{"formula": "antipolar Pbca phase of ZrO₂", "case": "in-plane cell vectors of the polar phase's (101) plane scaled by +2% biaxial strain, own orientation of lowest energy", "xc": "HSE06 on r2SCAN+rVV10 geometries", "remark": "not checked against measurements", "calculated energy band gap [eV]": 5.34}
{"formula": "clean nickel (111) surface", "case": "ordered monolayer of the phosphonic acid C12H24F3O3P (R-PO(OH)2 → RPO3H* + ½ H2, R = 12,12,12-trifluorododecyl), molecular coverage 3.85 nm⁻², 1 per periodic cell", "xc": "optB88-vdW on rev-vdW-DF2 geometries", "remark": "not checked against measurements; noisy by about 0.05 eV", "work function of the unfunctionalized surface [eV]": 5.39}
{"formula": "oxygen interstitial near the heterointerface of an amorphous La₂O₃ film on amorphous SiO₂", "case": "at a depth of 3.2 Å in amorphous La₂O₃ from interface 1, bonded to 4 La + 1 O for q = +2 and to 4 La for q = -2", "xc": "DFT-HSE06", "remark": "one site in one model; a metastable level; includes a wider rearrangement of the stack; the defect moves or rebonds away from this site; not converged with the cell's size; this method missed its lab check", "+1/0 CTL referenced to the VBM of amorphous SiO₂ [eV]": 3.21, "trap depth below the conduction band of amorphous SiO₂, +1/0 transition [eV]": 4.27}
{"formula": "first transition state in the aqueous cleavage of the Si-O bond of Si-OH at a corner of the cube Si8O12, whose other corners bear H (a cluster model of SiO2) by acid hydrolysis with H3O⁺", "case": "3 further explicit waters, etchant at 1 mol/L, associative path; at this point: Si-O forms and 2 H transfers", "xc": "B3LYP-D4/C-PCM", "d(Si–O) for the bond to the leaving group [Å]": 1.679, "absolute value of the imaginary frequency [cm-1]": 119, "silicon–oxygen separation along the forming bond [Å]": 2.302, "angle between the incoming and leaving groups at the reaction center [degrees]": 77}
{"formula": "Rh(hfac)(CO)₂* → Rh(CF₃C(O)CC(CF₃)O)(CO)₂* + H* on Rh(211) + 5.6 Al/nm²", "case": "1.78 nm² cell, hfac: hexafluoroacetylacetonate", "xc": "r2SCAN+rVV10//rev-vdW-DF2", "remark": "the same calculation in rev-vdW-DF2 missed its lab check on clean surfaces' barriers; it may split as it lands; the barrier may be too low, as DFT didn't follow the whole path; the slab's lower magnetic state isn't used", "E_TS − E_IS, with the adsorbed reactant as initial state [eV]": 2.16}
{"formula": "ordered Hf₀.₅Zr₀.₅O₂", "sg": "Pc", "case": "point defect Cr_Hf, polar orthorhombic phase, Hf and Zr in alternate (001) planes, charge +1, spin 1/2, about C1 symmetry, nucleus: Cr with 6 O at 1.61 to 2.13 Å, part of the defect and with the most spin", "xc": "DD-PBE0 on HSE06 geometries", "remark": "transition-metal guests' couplings missed their lab check; may be spin-contaminated; the orbital term is left out, and may be large", "isotropic component of the chromium-53 hyperfine tensor [MHz]": 27.4, "⁵³Cr dipolar hyperfine coupling A_dip (A∥ = A_iso + 2A_dip) [MHz]": 27.1}
{"formula": "N vacancy near the interface of SiO2 on Si3N4 (model 2)", "case": "site in the amorphous Si₃N₄ film, 4.9 Å off interface 2, CN = 3 (Si)", "xc": "DFT-HSE06", "remark": "one site in one model; its rebonding leaves an atom further out short of a bond; this method missed its lab check; includes rebonding", "total mass-weighted displacement, +3/+1 [amu^½ Å]": 15.2}
{"formula": "reaction SiHCl₃* → SiHCl₂* + Cl* on Si-terminated Mo₃Si(110) precovered with 3.7 N(CH₃)₂ per nm²", "case": "1.35 nm² surface supercell", "xc": "r2SCAN+rVV10//rev-vdW-DF2", "remark": "not checked against measurements; the layer rearranges into a higher form than its reference, and a lower one may exist; the search may have missed a lower arrangement of the layer", "reaction energy with each species adsorbed separately [eV]": -0.93}